First-principles data

We ran ωB97M-V/SMD//B3LYP-D4 on hydrolytic cleavage of the tantalum–oxygen bond of the Ta$_{2}$O$_{5}$ model compound TaO(OH)$_{2}$-OTaO(OH)$_{2}$ by H$_{3}$O⁺ in aqueous acid (hydrolysis in 1 M etchant with 3 extra explicit solvent waters) (remark: this method missed its lab check; the metal has fewer neighbors than in many solids, so may react far more easily than its film; the metal may hold too few waters; ωB97M-V's barriers on metals are below measured ones; forms with a further bridge, which can be much lower, were left out) and found that its gas-phase electronic part of the Gibbs energy barrier at 25 °C is 80.7 kJ/mol, its continuum solvation part of the Gibbs energy barrier at 25 °C is -13.0 kJ/mol, its zero-point part of the Gibbs energy barrier at 25 °C is 0.5 kJ/mol, its thermal enthalpy part of the Gibbs energy barrier at 25 °C is -1.7 kJ/mol and its entropic (-TΔS) part of the Gibbs energy barrier at 25 °C is 1.3 kJ/mol.

When the aqueous cleavage of the Si-N bond of SiCl(OH)2-NHSiH3 (a cluster model of nitride with leftover Cl) by HF2⁻ (microsolvated by 3 extra waters, 1 mol/L etchant, associative route) is calculated with ωB97M-V/SMD//B3LYP-D4 (remark: this method missed its lab check; a lower path may exist; ωB97M-V's Si-N barriers are far below those from measured etch rates), the gas-phase electronic part of the Gibbs energy barrier at 25 °C is -25.2 kJ/mol, the continuum solvation part of the Gibbs energy barrier at 25 °C is 20.0 kJ/mol, the zero-point part of the Gibbs energy barrier at 25 °C is 16.8 kJ/mol, the thermal enthalpy part of the Gibbs energy barrier at 25 °C is -2.0 kJ/mol and the entropic (-TΔS) part of the Gibbs energy barrier at 25 °C is 58.6 kJ/mol.

We ran ωB97M-V/SMD//B3LYP-D4 on the cleavage of the Si–O bond by aqueous HF$_{2}$⁻ in the SiF$_{3}$-OSi(OH)$_{3}$ cluster model of SiO$_{2}$ (1 explicit waters beyond the reactants, c(etchant) = 1 mol/L, associative) (remark: this method missed its lab check; with so few waters the barrier may be far off) and found that its gas-phase electronic part of the Gibbs energy barrier at 25 °C is 148.5 kJ/mol, its continuum solvation part of the Gibbs energy barrier at 25 °C is -126.5 kJ/mol, its zero-point part of the Gibbs energy barrier at 25 °C is 3.8 kJ/mol, its thermal enthalpy part of the Gibbs energy barrier at 25 °C is -3.7 kJ/mol and its entropic (-TΔS) part of the Gibbs energy barrier at 25 °C is 10.3 kJ/mol.

When the aqueous cleavage of the Si-N bond of Si(CH3)2(NH2)-NHSiH3 (a cluster model of SiCN) by HF with HCl (3 further explicit waters, etchant at 1 mol/L, its parts already together, associative path) is calculated with ωB97M-V/SMD//B3LYP-D4 (remark: this method missed its lab check; ωB97M-V's Si-N barriers are far below those from measured etch rates), the gas-phase electronic part of the Gibbs energy barrier at 25 °C is 75.8 kJ/mol, the continuum solvation part of the Gibbs energy barrier at 25 °C is -49.5 kJ/mol, the zero-point part of the Gibbs energy barrier at 25 °C is 1.7 kJ/mol, the thermal enthalpy part of the Gibbs energy barrier at 25 °C is -5.0 kJ/mol and the entropic (-TΔS) part of the Gibbs energy barrier at 25 °C is 10.8 kJ/mol.

We ran ωB97M-V/SMD//B3LYP-D4 on the aqueous oxidation of the Si-Si bond of SiH-Si at a corner of a ten-atom cage cut from silicon and capped with H, as on a (111) face (a cluster model of silicon) by H2SO5 (3 further explicit waters, etchant at 1 mol/L, its parts already together, one-step oxidation) (remark: this method missed its lab check) and found that its gas-phase electronic part of the Gibbs energy barrier at 25 °C is 187.6 kJ/mol, its continuum solvation part of the Gibbs energy barrier at 25 °C is -94.7 kJ/mol, its zero-point part of the Gibbs energy barrier at 25 °C is -4.8 kJ/mol, its thermal enthalpy part of the Gibbs energy barrier at 25 °C is 2.0 kJ/mol and its entropic (-TΔS) part of the Gibbs energy barrier at 25 °C is 51.8 kJ/mol.

When the aqueous cleavage of the Si-C bond of Si(OH)2-CH2 in the ring Si(OH)2CH2(SiH2CH2) (a cluster model of SiC or SiCO) by acid hydrolysis with H3O⁺ (1 M etchant, +3 explicit H2O, direct reaction, no adduct formed) is calculated with ωB97M-V/SMD//B3LYP-D4 (remark: this method missed its lab check; probably too high, as the hydronium must stay beside the bond), the gas-phase electronic part of the Gibbs energy barrier at 25 °C is -4.3 kJ/mol, the continuum solvation part of the Gibbs energy barrier at 25 °C is 59.1 kJ/mol, the zero-point part of the Gibbs energy barrier at 25 °C is 3.1 kJ/mol, the thermal enthalpy part of the Gibbs energy barrier at 25 °C is -4.0 kJ/mol and the entropic (-TΔS) part of the Gibbs energy barrier at 25 °C is 61.5 kJ/mol.

We ran ωB97M-V/SMD//B3LYP-D4 on H$_{3}$PO$_{4}$-induced splitting of Si(OH)F$_{2}$-OSiH$_{3}$ (SiO$_{2}$ model cluster) at its Si–O bond with H$_{3}$O⁺ as co-reactant under aqueous conditions (associative route in 1 M pre-associated etchant with 3 extra explicit solvent waters) (remark: this method missed its lab check) and found that its gas-phase electronic part of the Gibbs energy barrier at 25 °C is 6.2 kJ/mol, its continuum solvation part of the Gibbs energy barrier at 25 °C is -19.6 kJ/mol, its zero-point part of the Gibbs energy barrier at 25 °C is 17.6 kJ/mol and its thermal enthalpy part of the Gibbs energy barrier at 25 °C is -3.0 kJ/mol.

We ran ωB97M-V/SMD//B3LYP-D4 on the aqueous cleavage of the Si-N bond of Si(OH)3-NHSi(OH)3 (a cluster model of silicon nitride) by H3PO4 with H3O⁺ (3 further explicit waters, etchant at 1 mol/L, its parts already together, associative path) (remark: this method missed its lab check; ωB97M-V's Si-N barriers are far below those from measured etch rates) and found that its gas-phase electronic part of the Gibbs energy barrier at 25 °C is -81.1 kJ/mol, its continuum solvation part of the Gibbs energy barrier at 25 °C is 39.4 kJ/mol, its zero-point part of the Gibbs energy barrier at 25 °C is 26.6 kJ/mol, its thermal enthalpy part of the Gibbs energy barrier at 25 °C is -7.8 kJ/mol and its entropic (-TΔS) part of the Gibbs energy barrier at 25 °C is 74.8 kJ/mol.

We ran ωB97M-V/SMD//B3LYP-D4 on H$_{3}$PO$_{4}$-induced splitting of Si(OSiH$_{3}$)$_{2}$F-OSiH$_{3}$ (SiO$_{2}$ model cluster) at its Si–O bond with H$_{3}$O⁺ as co-reactant under aqueous conditions (associative route in 1 M pre-associated etchant with 3 extra explicit solvent waters) (remark: this method missed its lab check) and found that its gas-phase electronic part of the Gibbs energy barrier at 25 °C is 4.2 kJ/mol, its continuum solvation part of the Gibbs energy barrier at 25 °C is -17.1 kJ/mol, its zero-point part of the Gibbs energy barrier at 25 °C is 15.4 kJ/mol and its thermal enthalpy part of the Gibbs energy barrier at 25 °C is -4.2 kJ/mol.

We ran ωB97M-V/SMD//B3LYP-D4 on the aqueous cleavage of the Mo-O bond of MoO2(OH)-OMoO2OH (a cluster model of MoO3) by acid hydrolysis with H3O⁺ (2 further explicit waters, etchant at 1 mol/L, hydrolysis) (remark: this method missed its lab check; the metal has fewer neighbors than in many solids, so may react far more easily than its film; the metal may hold too few waters; ωB97M-V's barriers on metals are below measured ones; forms with a further bridge, which can be much lower, were left out) and found that its gas-phase electronic part of the Gibbs energy barrier at 25 °C is -66.8 kJ/mol, its continuum solvation part of the Gibbs energy barrier at 25 °C is 52.8 kJ/mol, its zero-point part of the Gibbs energy barrier at 25 °C is 4.1 kJ/mol, its thermal enthalpy part of the Gibbs energy barrier at 25 °C is -3.1 kJ/mol and its entropic (-TΔS) part of the Gibbs energy barrier at 25 °C is 60.6 kJ/mol.

We ran ωB97M-V/SMD//B3LYP-D4 on the aqueous oxidation of the Ge-Si bond of Ge(OH)3-SiH3 (a cluster model of SiGe) by H2O2 with F⁻ (3 further explicit waters, etchant at 1 mol/L, its parts already together, multistep oxidation) (remark: this method missed its lab check; B3LYP-D4 and ωB97M-V disagree, so the saddle may be misplaced; ωB97M-V's barriers for Ge and SiGe are far above those from measured etch rates) and found that its gas-phase electronic part of the Gibbs energy barrier at 25 °C is 127.8 kJ/mol, its continuum solvation part of the Gibbs energy barrier at 25 °C is -23.7 kJ/mol, its zero-point part of the Gibbs energy barrier at 25 °C is -13.3 kJ/mol, its thermal enthalpy part of the Gibbs energy barrier at 25 °C is 2.1 kJ/mol and its entropic (-TΔS) part of the Gibbs energy barrier at 25 °C is -3.5 kJ/mol.

When H$_{3}$PO$_{4}$-induced splitting of Si(OSiH$_{3}$)(OH)$_{2}$-OH (SiO$_{2}$ model cluster) at its Si–O bond with H$_{3}$O⁺ as co-reactant under aqueous conditions (associative route in 1 M pre-associated etchant with 3 extra explicit solvent waters) is calculated with ωB97M-V/SMD//B3LYP-D4 (remark: this method missed its lab check), the gas-phase electronic part of the Gibbs energy barrier at 25 °C is -4.7 kJ/mol, the continuum solvation part of the Gibbs energy barrier at 25 °C is -0.2 kJ/mol, the zero-point part of the Gibbs energy barrier at 25 °C is 14.1 kJ/mol, the thermal enthalpy part of the Gibbs energy barrier at 25 °C is -2.0 kJ/mol and the entropic (-TΔS) part of the Gibbs energy barrier at 25 °C is 60.5 kJ/mol.